Calculated properties

1. Li4SBr2 [P4122]: HSE06 theoretical least direct gap 4.19 eV, theoretical band gap with spin-orbit coupling 4.18 eV
2. monoclinic K<sub>3</sub>PrAc<sub>2</sub>Se<sub>6</sub> [C2/m]: HSE06 (remark: 4f levels left out) theoretical least direct gap 3.17 eV, theoretical band gap with spin-orbit coupling 2.88 eV, theoretical least direct gap with spin-orbit coupling 3.04 eV